Computed values

[PET-OMAD-S+D3(BJ) (machine-learned potential)] orthorhombic SiS2 [Ibam] (remark: doubtful: it relaxed to a cell whose proportions differ from the given one's by over 8%): Hill-averaged shear modulus GH = 8.13 GPa, VRH Young's modulus = 21.51 GPa, Poisson's ratio (Voigt–Reuss–Hill average) = 0.323
[SevenNet-l3i5 (machine-learned potential)] Sc2Hf4AsP [Amm2], 1 + 1 superlattice: Hill-averaged shear modulus GH = 38.44 GPa, VRH Young's modulus = 103.6 GPa, highest zone-center phonon frequency of the computed cell = 287.0 1/cm, Poisson's ratio (Voigt–Reuss–Hill average) = 0.348, speed of sound (longitudinal, polycrystalline) = 4.199 km/s, polycrystalline transverse sound velocity = 2.028 km/s
[vdW-DF2] intermetallic SrPb2 [P-3m1, #164]: Hill-averaged shear modulus GH = 11.51 GPa, VRH Young's modulus = 30.04 GPa, C11 = 48.14 GPa, C12 = 18.71 GPa, C13 = 17.88 GPa, C33 = 30.89 GPa
[PET-OMat-S (machine-learned potential)] cesium molybdenum iodide (Cs2MoI6) [P-3m1, #164]: Hill-averaged shear modulus GH = 2.57 GPa, VRH Young's modulus = 6.73 GPa, C11 = 15.21 GPa, C12 = 6.78 GPa, C13 = 1.57 GPa, C33 = 7.96 GPa